According to DFT-r2SCAN, sulvanite-type copper vanadium telluride has an E_form of -0.31 eV per atom.